Relaxed structures from a DFT study of these cases:
- a 2-atom Sb cluster on hydroxylated α-Al2O3(0001), with 15.3 bridging OH per nm²
- a single Sb adatom on hydroxylated α-Al2O3(0001), with 15.3 bridging OH per nm²
- a 3-atom Sb cluster on hydroxylated α-Al2O3(0001), with 15.3 bridging OH per nm²
- a 4-atom Sb cluster on hydroxylated α-Al2O3(0001), with 15.3 bridging OH per nm²
- a 5-atom Sb cluster on hydroxylated α-Al2O3(0001), with 15.3 bridging OH per nm²
- a 6-atom Sb cluster on hydroxylated α-Al2O3(0001), with 15.3 bridging OH per nm²

They can include metastable forms and reference structures, such as a clean host or a free molecule. Learned potentials proposed many of the starting structures, and made any amorphous part.

A slab (Al49H21O84Sb3, net moment 1 μB), relaxed in r2SCAN+rVV10 with the first 35 atoms held:
157
Lattice="12.5758 0 0 -6.2879 10.891 0 0 0 26" pbc="T T F"
Al 0.001 0 2
Al 8.085 1.556 2
Al 3.594 3.112 2
Al -0.897 4.668 2
Al 7.187 6.224 2
Al 2.696 7.78 2
Al -1.796 9.336 2
O 11.002 0.59 2.137
O 1.299 1.069 2.137
O 3.871 1.453 2.137
O 6.511 2.146 2.137
O 9.383 2.625 2.137
O -0.621 3.009 2.137
O 2.019 3.702 2.137
O 4.892 4.181 2.137
O 7.464 4.565 2.137
O -2.472 5.258 2.137
O 0.401 5.737 2.137
O 2.972 6.121 2.137
O 5.612 6.814 2.137
O -4.091 7.293 2.137
O -1.519 7.677 2.137
O 1.121 8.369 2.137
O 3.994 8.848 2.137
O 6.565 9.233 2.137
O -3.37 9.925 2.137
O -0.498 10.404 2.137
O 2.074 10.788 2.137
Al 5.39 1.038 3.002
Al 0.899 2.594 3.002
Al 8.984 4.149 3.002
Al 4.492 5.705 3.002
Al 0.001 7.261 3.002
Al -4.49 8.817 3.002
Al 3.594 10.373 3.002
Al 2.695 0.519 3.279
Al 10.78 2.075 3.279
Al 6.289 3.631 3.279
Al 1.797 5.187 3.28
Al -2.694 6.742 3.279
Al 5.39 8.298 3.28
Al 0.899 9.854 3.279
O 4.275 0.066 4.28
O 6.788 0.559 4.277
O 9.598 0.932 4.278
O -0.216 1.621 4.28
O 2.297 2.116 4.277
O 5.106 2.488 4.278
O 7.869 3.177 4.28
O 10.381 3.671 4.278
O 0.614 4.044 4.278
O 3.377 4.733 4.28
O 5.89 5.227 4.278
O 8.699 5.6 4.279
O -1.114 6.289 4.28
O 1.398 6.783 4.278
O 4.208 7.156 4.279
O 6.97 7.845 4.281
O -3.093 8.339 4.278
O -0.284 8.711 4.278
O 2.479 9.4 4.28
O 4.992 9.895 4.278
O -4.775 10.268 4.279
Al 8.086 1.554 5.149
Al -1.795 9.334 5.15
Al 3.594 3.111 5.15
Al -0.897 4.666 5.152
Al 7.187 6.222 5.152
Al 2.696 7.778 5.151
Al -6.286 10.89 5.151
Al 5.387 1.038 5.609
Al 0.895 2.595 5.611
Al 8.98 4.15 5.61
Al 4.489 5.706 5.611
Al -0.002 7.261 5.611
Al -4.494 8.817 5.611
Al 3.592 10.373 5.61
O 8.36 0.12 6.459
O 11.186 0.478 6.467
O 1.112 0.964 6.465
O 3.867 1.676 6.461
O 6.695 2.034 6.465
O 9.198 2.519 6.464
O -0.624 3.232 6.463
O 2.202 3.59 6.467
O 4.704 4.076 6.464
O 7.461 4.788 6.463
O -2.289 5.145 6.469
O 0.214 5.631 6.466
O 2.97 6.344 6.463
O 5.796 6.701 6.468
O 8.299 7.187 6.467
O -1.522 7.9 6.463
O 1.305 8.257 6.467
O 3.808 8.743 6.465
O 6.564 9.456 6.464
O -3.187 9.813 6.468
O -0.684 10.298 6.463
Al 2.694 0.518 7.386
Al 10.782 2.073 7.389
Al 6.288 3.63 7.386
Al 1.797 5.185 7.389
Al -2.694 6.74 7.389
Al 5.391 8.296 7.389
Al 0.901 9.851 7.386
Al 12.554 0.019 7.722
Al 8.066 1.574 7.716
Al 3.569 3.132 7.72
Al -0.92 4.687 7.722
Al 7.164 6.243 7.723
Al 2.673 7.799 7.722
Al -1.817 9.352 7.719
O 6.937 0.443 8.598
H 4.828 0.609 8.614
O 9.603 1.099 8.568
O -0.422 1.541 8.628
O 2.446 1.999 8.608
H 0.33 2.156 8.65
O 5.112 2.656 8.563
O 7.665 3.097 8.623
O -2.045 3.554 8.611
H 8.417 3.715 8.646
O 0.621 4.211 8.569
O 3.17 4.652 8.628
O 6.037 5.109 8.607
O 8.705 5.766 8.57
O -1.322 6.209 8.629
O 1.548 6.666 8.61
O 4.213 7.324 8.569
O 6.764 7.764 8.629
O -2.941 8.224 8.613
O -0.277 8.88 8.568
O 2.271 9.321 8.627
O 5.143 9.778 8.611
O -4.768 10.438 8.572
O -2.212 10.882 8.618
H 3.924 5.266 8.651
H -0.568 6.823 8.651
H 7.517 8.379 8.653
H 3.023 9.937 8.652
H 7.313 0.165 9.437
H 2.832 1.73 9.446
H -1.647 3.267 9.437
H 6.414 4.831 9.445
H 1.944 6.383 9.437
H -2.542 7.938 9.438
H 5.54 9.493 9.438
H 9.768 1.351 9.476
H 5.271 2.898 9.476
H 0.786 4.473 9.474
H 8.869 6.027 9.476
H 4.376 7.588 9.474
H -0.107 9.133 9.476
H -4.613 10.716 9.475
Sb 5.019 0.559 11.808
Sb 7.218 2.383 11.891
Sb 5.918 1.639 14.146

A slab (Al49H21O84Sb3, net moment 1 μB), relaxed in r2SCAN+rVV10 with the first 35 atoms held:
157
Lattice="12.5758 0 0 -6.2879 10.891 0 0 0 26" pbc="T T F"
Al 0.001 0 2
Al 8.085 1.556 2
Al 3.594 3.112 2
Al -0.897 4.668 2
Al 7.187 6.224 2
Al 2.696 7.78 2
Al -1.796 9.336 2
O 11.002 0.59 2.137
O 1.299 1.069 2.137
O 3.871 1.453 2.137
O 6.511 2.146 2.137
O 9.383 2.625 2.137
O -0.621 3.009 2.137
O 2.019 3.702 2.137
O 4.892 4.181 2.137
O 7.464 4.565 2.137
O -2.472 5.258 2.137
O 0.401 5.737 2.137
O 2.972 6.121 2.137
O 5.612 6.814 2.137
O -4.091 7.293 2.137
O -1.519 7.677 2.137
O 1.121 8.369 2.137
O 3.994 8.848 2.137
O 6.565 9.233 2.137
O -3.37 9.925 2.137
O -0.498 10.404 2.137
O 2.074 10.788 2.137
Al 5.39 1.038 3.002
Al 0.899 2.594 3.002
Al 8.984 4.149 3.002
Al 4.492 5.705 3.002
Al 0.001 7.261 3.002
Al -4.49 8.817 3.002
Al 3.594 10.373 3.002
Al 2.695 0.519 3.28
Al 10.78 2.075 3.28
Al 6.289 3.631 3.28
Al 1.797 5.187 3.28
Al -2.694 6.743 3.28
Al 5.39 8.299 3.28
Al 0.899 9.854 3.28
O 4.275 0.065 4.281
O 6.788 0.56 4.278
O 9.597 0.932 4.278
O -0.216 1.621 4.28
O 2.297 2.116 4.278
O 5.106 2.489 4.279
O 7.868 3.177 4.28
O 10.381 3.672 4.277
O 0.615 4.045 4.278
O 3.377 4.733 4.28
O 5.89 5.227 4.278
O 8.699 5.601 4.278
O -1.114 6.289 4.28
O 1.399 6.783 4.278
O 4.208 7.156 4.279
O 6.97 7.845 4.281
O -3.092 8.339 4.278
O -0.283 8.712 4.279
O 2.479 9.4 4.28
O 4.992 9.894 4.278
O -4.775 10.268 4.279
Al 8.086 1.555 5.15
Al 3.595 3.111 5.151
Al -0.897 4.666 5.15
Al 7.187 6.223 5.151
Al 2.696 7.778 5.152
Al -1.795 9.334 5.152
Al -6.287 10.89 5.15
Al 5.387 1.038 5.611
Al 0.896 2.594 5.61
Al 8.98 4.151 5.609
Al 4.488 5.707 5.611
Al -0.002 7.261 5.611
Al -4.494 8.818 5.611
Al 3.591 10.373 5.611
O 8.358 0.12 6.461
O 11.187 0.477 6.466
O 1.113 0.964 6.465
O 3.869 1.677 6.464
O 6.693 2.034 6.468
O 9.195 2.519 6.46
O -0.623 3.233 6.459
O 2.203 3.589 6.468
O 4.705 4.077 6.466
O 7.462 4.789 6.464
O -2.289 5.147 6.465
O 0.214 5.631 6.466
O 2.97 6.345 6.464
O 5.796 6.701 6.468
O 8.298 7.188 6.466
O -1.521 7.9 6.464
O 1.304 8.257 6.468
O 3.807 8.744 6.466
O 6.563 9.456 6.464
O -3.187 9.813 6.469
O -0.684 10.3 6.467
Al 2.697 0.518 7.388
Al 10.779 2.074 7.382
Al 6.287 3.63 7.385
Al 1.798 5.185 7.389
Al -2.693 6.74 7.387
Al 5.39 8.297 7.389
Al 0.9 9.853 7.388
Al 12.556 0.019 7.72
Al 8.063 1.574 7.719
Al 3.571 3.132 7.722
Al -0.919 4.688 7.72
Al 7.164 6.245 7.721
Al 2.672 7.799 7.723
Al -1.818 9.355 7.723
O 6.941 0.445 8.613
O 9.605 1.1 8.561
O -0.42 1.544 8.622
O 2.447 1.998 8.611
H 0.329 2.165 8.645
O 5.114 2.657 8.57
O 7.668 3.101 8.623
O -2.052 3.557 8.588
H 8.421 3.718 8.624
O 0.62 4.208 8.567
O 3.17 4.652 8.629
O 6.041 5.11 8.611
O 8.703 5.769 8.573
O -1.321 6.207 8.629
O 1.547 6.665 8.609
O 4.214 7.324 8.569
O 6.763 7.765 8.629
O -2.941 8.221 8.612
O -0.277 8.881 8.57
O 2.272 9.321 8.628
O 5.142 9.781 8.612
O -4.768 10.434 8.569
O -2.219 10.877 8.629
H 4.822 0.6 8.653
H 3.922 5.269 8.652
H -0.567 6.821 8.653
H 7.514 8.382 8.651
H 3.026 9.936 8.651
H 7.346 0.157 9.435
H 2.845 1.714 9.438
H -1.708 3.282 9.443
H 6.442 4.827 9.436
H 1.937 6.381 9.439
H -2.537 7.934 9.435
H 5.534 9.497 9.441
H 9.768 1.358 9.471
H 5.271 2.928 9.474
H 0.782 4.455 9.477
H 8.859 6.056 9.473
H 4.378 7.585 9.475
H -0.114 9.148 9.474
H -4.6 10.694 9.474
Sb 8.986 3.252 11.843
Sb 11.338 1.601 11.96
Sb 10.006 2.44 14.197

A slab (Al49H21O84Sb3, net moment 1 μB), relaxed in r2SCAN+rVV10 with the first 35 atoms held:
157
Lattice="12.5758 0 0 -6.2879 10.891 0 0 0 26" pbc="T T F"
Al 0.001 0 2
Al 8.085 1.556 2
Al 3.594 3.112 2
Al -0.897 4.668 2
Al 7.187 6.224 2
Al 2.696 7.78 2
Al -1.796 9.336 2
O 11.002 0.59 2.137
O 1.299 1.069 2.137
O 3.871 1.453 2.137
O 6.511 2.146 2.137
O 9.383 2.625 2.137
O -0.621 3.009 2.137
O 2.019 3.702 2.137
O 4.892 4.181 2.137
O 7.464 4.565 2.137
O -2.472 5.258 2.137
O 0.401 5.737 2.137
O 2.972 6.121 2.137
O 5.612 6.814 2.137
O -4.091 7.293 2.137
O -1.519 7.677 2.137
O 1.121 8.369 2.137
O 3.994 8.848 2.137
O 6.565 9.233 2.137
O -3.37 9.925 2.137
O -0.498 10.404 2.137
O 2.074 10.788 2.137
Al 5.39 1.038 3.002
Al 0.899 2.594 3.002
Al 8.984 4.149 3.002
Al 4.492 5.705 3.002
Al 0.001 7.261 3.002
Al -4.49 8.817 3.002
Al 3.594 10.373 3.002
Al 2.695 0.519 3.28
Al 10.78 2.075 3.28
Al 6.289 3.631 3.28
Al 1.797 5.187 3.28
Al -2.694 6.743 3.28
Al 5.39 8.299 3.28
Al 0.899 9.854 3.28
O 4.275 0.065 4.281
O 6.788 0.559 4.279
O 9.598 0.933 4.28
O -0.216 1.621 4.281
O 2.297 2.115 4.279
O 5.106 2.488 4.279
O 7.869 3.177 4.28
O 10.382 3.671 4.278
O 0.615 4.044 4.279
O 3.377 4.733 4.28
O 5.889 5.227 4.276
O 8.7 5.6 4.277
O -1.114 6.289 4.281
O 1.399 6.783 4.279
O 4.207 7.156 4.279
O 6.971 7.846 4.279
O -3.092 8.339 4.278
O -0.284 8.712 4.279
O 2.479 9.401 4.281
O 4.992 9.895 4.279
O -4.775 10.268 4.279
Al 7.187 6.222 5.146
Al 8.085 1.554 5.152
Al 3.594 3.11 5.152
Al -0.896 4.666 5.152
Al 2.696 7.779 5.152
Al -1.795 9.334 5.152
Al -6.286 10.89 5.152
Al 5.387 1.038 5.612
Al 0.896 2.594 5.612
Al 8.981 4.15 5.61
Al 4.488 5.706 5.611
Al -0.003 7.262 5.612
Al -4.493 8.817 5.61
Al 3.59 10.374 5.612
O 8.359 0.121 6.464
O 11.186 0.478 6.469
O 1.113 0.963 6.466
O 3.868 1.676 6.464
O 6.694 2.034 6.469
O 9.196 2.521 6.468
O -0.624 3.232 6.464
O 2.202 3.59 6.469
O 4.704 4.074 6.462
O 7.459 4.787 6.456
O -2.287 5.145 6.466
O 0.215 5.632 6.466
O 2.97 6.345 6.464
O 5.797 6.705 6.462
O 8.299 7.186 6.463
O -1.522 7.9 6.464
O 1.304 8.257 6.469
O 3.806 8.744 6.466
O 6.563 9.455 6.464
O -3.187 9.812 6.469
O -0.685 10.299 6.467
Al 2.697 0.516 7.389
Al 10.78 2.074 7.39
Al 6.286 3.629 7.386
Al 1.798 5.185 7.39
Al -2.692 6.739 7.389
Al 5.388 8.297 7.386
Al 0.899 9.853 7.389
Al 12.554 0.02 7.722
Al 8.062 1.577 7.723
Al 3.57 3.131 7.723
Al -0.92 4.687 7.722
Al 7.167 6.239 7.71
Al 2.672 7.799 7.723
Al -1.819 9.353 7.724
O 6.939 0.444 8.613
O 9.603 1.101 8.572
O -0.422 1.541 8.63
O 2.447 1.997 8.612
O 5.112 2.656 8.57
O 7.66 3.101 8.631
O -2.043 3.554 8.614
H 8.408 3.723 8.649
O 0.621 4.212 8.571
O 3.171 4.653 8.63
O 6.025 5.118 8.581
H 3.927 5.266 8.648
O 8.706 5.758 8.556
O -1.322 6.208 8.628
O 1.55 6.666 8.613
O 4.215 7.327 8.572
O 6.771 7.764 8.623
O -2.949 8.22 8.609
H 7.526 8.38 8.639
O -0.278 8.878 8.57
O 2.272 9.321 8.629
O 5.142 9.777 8.61
O -4.77 10.433 8.572
O -2.22 10.874 8.631
H 4.822 0.598 8.653
H 0.331 2.156 8.653
H -0.571 6.825 8.654
H 3.025 9.936 8.65
H 7.338 0.155 9.437
H 2.848 1.713 9.438
H -1.639 3.27 9.437
H 6.373 4.869 9.442
H 1.95 6.38 9.438
H -2.572 7.934 9.445
H 5.529 9.5 9.443
H 9.769 1.367 9.476
H 5.284 2.917 9.475
H 0.784 4.479 9.475
H 8.871 5.981 9.474
H 4.368 7.592 9.479
H -0.114 9.136 9.476
H -4.606 10.703 9.475
Sb 7.023 6.834 11.741
Sb 6.788 4.143 12.164
Sb 7.583 5.582 14.278

A slab (Al49H21O84Sb3, net moment 1 μB), relaxed in r2SCAN+rVV10 with the first 35 atoms held:
157
Lattice="12.5758 0 0 -6.2879 10.891 0 0 0 26" pbc="T T F"
Al 0.001 0 2
Al 8.085 1.556 2
Al 3.594 3.112 2
Al -0.897 4.668 2
Al 7.187 6.224 2
Al 2.696 7.78 2
Al -1.796 9.336 2
O 11.002 0.59 2.137
O 1.299 1.069 2.137
O 3.871 1.453 2.137
O 6.511 2.146 2.137
O 9.383 2.625 2.137
O -0.621 3.009 2.137
O 2.019 3.702 2.137
O 4.892 4.181 2.137
O 7.464 4.565 2.137
O -2.472 5.258 2.137
O 0.401 5.737 2.137
O 2.972 6.121 2.137
O 5.612 6.814 2.137
O -4.091 7.293 2.137
O -1.519 7.677 2.137
O 1.121 8.369 2.137
O 3.994 8.848 2.137
O 6.565 9.233 2.137
O -3.37 9.925 2.137
O -0.498 10.404 2.137
O 2.074 10.788 2.137
Al 5.39 1.038 3.002
Al 0.899 2.594 3.002
Al 8.984 4.149 3.002
Al 4.492 5.705 3.002
Al 0.001 7.261 3.002
Al -4.49 8.817 3.002
Al 3.594 10.373 3.002
Al 2.695 0.519 3.279
Al 10.78 2.076 3.28
Al 6.289 3.631 3.278
Al 1.797 5.185 3.28
Al -2.694 6.742 3.28
Al 5.392 8.299 3.279
Al 0.898 9.855 3.279
O 4.274 0.066 4.276
O 6.789 0.558 4.276
O 9.594 0.929 4.28
O -0.216 1.621 4.279
O 2.296 2.116 4.276
O 5.104 2.489 4.276
O 7.87 3.178 4.276
O 10.383 3.671 4.278
O 0.615 4.046 4.279
O 3.377 4.735 4.28
O 5.891 5.227 4.276
O 8.701 5.6 4.278
O -1.112 6.29 4.282
O 1.398 6.787 4.284
O 4.21 7.158 4.28
O 6.972 7.844 4.279
O -3.091 8.337 4.276
O -0.28 8.711 4.284
O 2.478 9.398 4.283
O 4.989 9.891 4.28
O -4.776 10.266 4.277
Al 8.082 1.558 5.15
Al 2.7 7.779 5.143
Al -1.799 9.335 5.148
Al 3.593 3.11 5.152
Al -0.897 4.667 5.156
Al 7.191 6.22 5.152
Al -6.286 10.89 5.152
Al 5.384 1.044 5.606
Al 0.894 2.592 5.612
Al 8.983 4.147 5.613
Al 4.495 5.702 5.609
Al -0.003 7.263 5.616
Al -4.495 8.814 5.611
Al 3.592 10.376 5.61
O -0.697 10.298 6.45
O 8.355 0.1 6.47
O 11.189 0.476 6.461
O 1.113 0.962 6.462
O 3.866 1.677 6.46
O 6.699 2.037 6.451
O 9.198 2.511 6.459
O -0.622 3.233 6.464
O 2.203 3.588 6.465
O 4.706 4.074 6.465
O 7.464 4.787 6.461
O -2.286 5.144 6.468
O 0.217 5.635 6.469
O 2.967 6.343 6.454
O 5.801 6.7 6.462
O 8.302 7.185 6.466
O -1.519 7.9 6.468
O 1.31 8.269 6.501
O 3.801 8.745 6.482
O 6.563 9.454 6.462
O -3.19 9.81 6.463
Al 2.694 0.515 7.389
Al 10.783 2.07 7.397
Al 6.292 3.625 7.388
Al 1.795 5.178 7.385
Al -2.692 6.737 7.396
Al 5.407 8.296 7.391
Al 0.859 9.869 7.376
Al 12.556 0.02 7.723
Al 8.072 1.576 7.72
Al 3.572 3.127 7.723
Al -0.922 4.682 7.731
Al 7.17 6.238 7.723
Al 2.696 7.771 7.702
Al -1.827 9.35 7.719
O 9.611 1.083 8.541
O 4.235 7.308 8.545
O 6.928 0.446 8.551
H 4.814 0.607 8.633
O -0.42 1.539 8.624
O 2.445 1.998 8.607
O 5.114 2.652 8.563
O 7.66 3.091 8.621
O 10.522 3.551 8.601
O 0.625 4.219 8.569
O 3.171 4.654 8.621
O 6.04 5.109 8.608
H 3.935 5.254 8.637
O 8.708 5.765 8.569
O -1.321 6.206 8.631
O 1.567 6.678 8.619
O 6.765 7.76 8.626
O -2.942 8.22 8.613
O -0.273 8.904 8.582
O 5.132 9.779 8.597
H 3.082 9.979 8.621
O -4.769 10.431 8.565
O -2.221 10.875 8.616
H 0.332 2.152 8.657
H 8.416 3.701 8.66
H -0.571 6.821 8.672
H 7.516 8.377 8.663
O 2.347 9.327 8.707
H 2.823 1.719 9.444
H 6.424 4.822 9.44
H 1.959 6.351 9.433
H 7.065 0.308 9.497
H 9.75 1.237 9.483
H 5.292 2.873 9.477
H -1.731 3.265 9.458
H 0.786 4.447 9.484
H 8.873 6.011 9.479
H 4.462 7.43 9.466
H -2.558 7.95 9.451
H -0.2 9.239 9.484
H 5.461 9.53 9.464
H -4.605 10.674 9.476
Sb 2.359 8.905 11.002
Sb 9.358 0.436 12.106
Sb 0.408 10.507 12.092

A slab (Al49H21O84Sb3, net moment 1 μB), relaxed in r2SCAN+rVV10 with the first 35 atoms held:
157
Lattice="12.5758 0 0 -6.2879 10.891 0 0 0 26" pbc="T T F"
Al 0.001 0 2
Al 8.085 1.556 2
Al 3.594 3.112 2
Al -0.897 4.668 2
Al 7.187 6.224 2
Al 2.696 7.78 2
Al -1.796 9.336 2
O 11.002 0.59 2.137
O 1.299 1.069 2.137
O 3.871 1.453 2.137
O 6.511 2.146 2.137
O 9.383 2.625 2.137
O -0.621 3.009 2.137
O 2.019 3.702 2.137
O 4.892 4.181 2.137
O 7.464 4.565 2.137
O -2.472 5.258 2.137
O 0.401 5.737 2.137
O 2.972 6.121 2.137
O 5.612 6.814 2.137
O -4.091 7.293 2.137
O -1.519 7.677 2.137
O 1.121 8.369 2.137
O 3.994 8.848 2.137
O 6.565 9.233 2.137
O -3.37 9.925 2.137
O -0.498 10.404 2.137
O 2.074 10.788 2.137
Al 5.39 1.038 3.002
Al 0.899 2.594 3.002
Al 8.984 4.149 3.002
Al 4.492 5.705 3.002
Al 0.001 7.261 3.002
Al -4.49 8.817 3.002
Al 3.594 10.373 3.002
Al 2.696 0.52 3.282
Al 10.78 2.075 3.28
Al 6.289 3.629 3.282
Al 1.797 5.186 3.282
Al -2.692 6.743 3.28
Al 5.39 8.3 3.281
Al 0.897 9.854 3.28
O 4.276 0.066 4.278
O 6.789 0.56 4.277
O 9.596 0.933 4.279
O -0.216 1.621 4.278
O 2.298 2.115 4.278
O 5.107 2.491 4.279
O 7.869 3.178 4.281
O 10.382 3.67 4.277
O 0.616 4.043 4.278
O 3.38 4.734 4.283
O 5.891 5.232 4.286
O 8.701 5.601 4.279
O -1.113 6.287 4.279
O 1.4 6.782 4.276
O 4.212 7.157 4.285
O 6.968 7.843 4.284
O -3.095 8.335 4.278
O -0.284 8.711 4.277
O 2.478 9.401 4.278
O 4.992 9.894 4.278
O -4.779 10.264 4.28
Al -0.001 0.002 5.15
Al 7.194 6.223 5.144
Al 2.692 7.779 5.145
Al 8.083 1.555 5.152
Al 3.595 3.11 5.156
Al -0.894 4.665 5.153
Al -1.796 9.333 5.152
Al 5.386 1.035 5.613
Al 0.898 2.592 5.614
Al 8.988 4.145 5.611
Al 4.49 5.707 5.618
Al -0.005 7.259 5.613
Al -4.491 8.819 5.612
Al 3.587 10.381 5.608
O 8.358 0.12 6.463
O 11.19 0.476 6.462
O 1.113 0.956 6.458
O 3.87 1.679 6.463
O 6.695 2.032 6.466
O 9.198 2.517 6.465
O -0.621 3.23 6.462
O 2.206 3.589 6.469
O 4.708 4.079 6.471
O 7.459 4.784 6.457
O -2.285 5.144 6.462
O 0.219 5.629 6.463
O 2.973 6.346 6.467
O 5.799 6.712 6.508
O 8.289 7.186 6.477
O -1.524 7.898 6.459
O 1.302 8.256 6.463
O 3.799 8.748 6.457
O 6.559 9.436 6.474
O -3.183 9.816 6.453
O -0.683 10.296 6.462
Al 2.701 0.515 7.392
Al 10.785 2.071 7.391
Al 6.286 3.619 7.386
Al 1.798 5.182 7.394
Al -2.68 6.738 7.398
Al 5.358 8.315 7.373
Al 0.894 9.852 7.393
Al -0.009 0.024 7.721
Al 8.065 1.572 7.724
Al 3.569 3.127 7.733
Al -0.916 4.686 7.725
Al 7.192 6.206 7.704
Al 2.661 7.796 7.711
Al -1.819 9.353 7.723
O -4.758 10.424 8.539
O 6.934 0.444 8.605
O 9.606 1.094 8.568
O -0.423 1.536 8.624
O 2.437 1.996 8.6
O 5.116 2.662 8.568
O 7.663 3.097 8.622
O -2.047 3.553 8.603
H 8.421 3.706 8.648
O 0.623 4.21 8.568
O 3.17 4.651 8.632
O 6.059 5.119 8.625
O 8.722 5.753 8.559
O -1.321 6.205 8.619
O 1.55 6.667 8.608
O 4.215 7.351 8.581
O -2.97 8.229 8.569
H 7.614 8.382 8.644
O -0.279 8.874 8.562
O 2.273 9.318 8.621
O 5.147 9.777 8.588
H 3.013 9.948 8.634
O -2.218 10.873 8.619
H 4.824 0.594 8.654
H 0.332 2.147 8.664
H 3.924 5.261 8.673
H -0.58 6.832 8.667
O 6.849 7.76 8.714
H -1.681 3.288 9.45
H 6.463 4.784 9.431
H 1.922 6.391 9.449
H 7.293 0.169 9.451
H 9.774 1.341 9.477
H 2.758 1.704 9.456
H 5.281 2.88 9.484
H 0.789 4.447 9.48
H 8.915 5.967 9.477
H 4.243 7.705 9.474
H -2.742 8.018 9.483
H -0.132 9.091 9.482
H 5.415 9.633 9.502
H -4.596 10.557 9.48
Sb 6.499 7.447 10.98
Sb -3.56 7.455 12.097
Sb -5.08 9.777 12.081

A slab (Al49H21O84Sb3, net moment 1 μB), relaxed in r2SCAN+rVV10 with the first 35 atoms held:
157
Lattice="12.5758 0 0 -6.2879 10.891 0 0 0 26" pbc="T T F"
Al 0.001 0 2
Al 8.085 1.556 2
Al 3.594 3.112 2
Al -0.897 4.668 2
Al 7.187 6.224 2
Al 2.696 7.78 2
Al -1.796 9.336 2
O 11.002 0.59 2.137
O 1.299 1.069 2.137
O 3.871 1.453 2.137
O 6.511 2.146 2.137
O 9.383 2.625 2.137
O -0.621 3.009 2.137
O 2.019 3.702 2.137
O 4.892 4.181 2.137
O 7.464 4.565 2.137
O -2.472 5.258 2.137
O 0.401 5.737 2.137
O 2.972 6.121 2.137
O 5.612 6.814 2.137
O -4.091 7.293 2.137
O -1.519 7.677 2.137
O 1.121 8.369 2.137
O 3.994 8.848 2.137
O 6.565 9.233 2.137
O -3.37 9.925 2.137
O -0.498 10.404 2.137
O 2.074 10.788 2.137
Al 5.39 1.038 3.002
Al 0.899 2.594 3.002
Al 8.984 4.149 3.002
Al 4.492 5.705 3.002
Al 0.001 7.261 3.002
Al -4.49 8.817 3.002
Al 3.594 10.373 3.002
Al 2.696 0.519 3.281
Al 10.782 2.075 3.28
Al 6.288 3.632 3.279
Al 1.797 5.187 3.279
Al -2.694 6.744 3.281
Al 5.39 8.299 3.28
Al 0.898 9.853 3.281
O 4.277 0.065 4.281
O 6.788 0.563 4.282
O 9.599 0.935 4.28
O -0.215 1.62 4.28
O 2.297 2.115 4.275
O 5.109 2.488 4.282
O 7.869 3.176 4.283
O 10.38 3.669 4.281
O 0.614 4.044 4.277
O 3.375 4.734 4.275
O 5.892 5.226 4.277
O 8.697 5.598 4.282
O -1.115 6.288 4.281
O 1.397 6.783 4.278
O 4.206 7.157 4.277
O 6.972 7.845 4.278
O -3.091 8.338 4.279
O -0.284 8.713 4.279
O 2.479 9.402 4.28
O 4.992 9.894 4.277
O -4.773 10.267 4.279
Al 8.088 1.555 5.144
Al 3.591 3.111 5.148
Al -0.895 4.666 5.152
Al 7.185 6.225 5.151
Al 2.693 7.779 5.153
Al -1.795 9.335 5.155
Al -6.284 10.888 5.152
Al 5.387 1.04 5.617
Al 0.896 2.591 5.611
Al 8.982 4.152 5.609
Al 4.485 5.712 5.607
Al -0.003 7.261 5.613
Al -4.491 8.815 5.614
Al 3.596 10.37 5.611
O 4.692 4.075 6.447
O 8.358 0.12 6.457
O 11.192 0.477 6.462
O 1.115 0.962 6.467
O 3.865 1.675 6.459
O 6.705 2.046 6.491
O 9.194 2.523 6.482
O -0.622 3.232 6.462
O 2.199 3.587 6.463
O 7.461 4.77 6.477
O -2.288 5.144 6.469
O 0.214 5.63 6.465
O 2.968 6.346 6.46
O 5.801 6.705 6.453
O 8.3 7.179 6.467
O -1.52 7.9 6.466
O 1.304 8.257 6.468
O 3.808 8.743 6.466
O 6.566 9.453 6.464
O -3.184 9.811 6.469
O -0.681 10.303 6.47
Al 2.699 0.515 7.396
Al 10.798 2.072 7.387
Al 6.247 3.643 7.374
Al 1.798 5.184 7.388
Al -2.69 6.739 7.396
Al 5.393 8.294 7.389
Al 0.898 9.848 7.392
Al 12.56 0.015 7.725
Al 8.085 1.55 7.705
Al 3.562 3.127 7.719
Al -0.915 4.689 7.725
Al 7.167 6.242 7.724
Al 2.674 7.797 7.726
Al -1.819 9.353 7.729
O 9.625 1.085 8.544
O 5.122 2.668 8.544
O 6.95 0.462 8.615
O -0.419 1.538 8.626
O 2.449 1.998 8.614
O -2.045 3.554 8.603
H 8.46 3.769 8.572
O 0.624 4.207 8.564
O 3.168 4.653 8.615
O 6.019 5.11 8.551
H 3.921 5.268 8.635
O 8.706 5.75 8.566
O -1.32 6.207 8.628
O 1.545 6.667 8.606
O 4.217 7.321 8.563
O 6.762 7.759 8.626
O -2.948 8.217 8.607
O -0.275 8.889 8.573
O 2.271 9.322 8.624
O 5.141 9.778 8.608
H 3.031 9.927 8.644
O -4.765 10.43 8.569
O -2.22 10.874 8.628
H 4.818 0.6 8.665
H 0.336 2.151 8.659
O 7.737 3.112 8.698
H -0.566 6.82 8.658
H 7.515 8.374 8.659
H -1.684 3.278 9.45
H 1.921 6.388 9.445
H 5.519 9.493 9.444
H 7.301 0.17 9.46
H 9.848 1.216 9.466
H 2.83 1.741 9.458
H 5.225 2.86 9.485
H 0.802 4.436 9.476
H 6.168 4.962 9.494
H 8.843 5.968 9.489
H 4.398 7.531 9.479
H -2.587 7.942 9.453
H -0.11 9.121 9.486
H -4.592 10.676 9.478
Sb 8.018 2.897 11.023
Sb 5.546 2.375 12.101
Sb 6.589 4.961 12.144
